Calculated properties

Within DD-PBE0 on HSE06 geometries, Zn at the Sn position (Zn$_\text{Sn}$) in rutile O$_2$Sn (charge 0, S = 1, approximately C2v symmetry) (remark: a lower, rearranged state exists) is found to have a N↑ − N↓ summed over all O atoms of 2.04 electrons, a N↑ − N↓ summed over all Sn atoms of -0.03 electrons and a N↑ − N↓ summed over all Zn atoms of -0.01 electrons. Within DD-PBE0 on HSE06 geometries, Tc at the Ti position (Tc$_\text{Ti}$) in rutile O$_2$Ti (spin-1/2 center with charge +2 and roughly C2 symmetry) is found to have a N↑ − N↓ summed over all O atoms of 0.17 electrons, a N↑ − N↓ summed over all Tc atoms of 0.77 electrons and a N↑ − N↓ summed over all Ti atoms of 0.07 electrons. Te at the O position (Te$_\text{O}$) in OZn (spin-1/2 center with charge +1 and roughly C1 symmetry) was studied in HSE06, where its N↑ − N↓ summed over all O atoms equals 0.34 electrons, its N↑ − N↓ summed over all Te atoms equals 0.52 electrons and its N↑ − N↓ summed over all Zn atoms equals 0.14 electrons.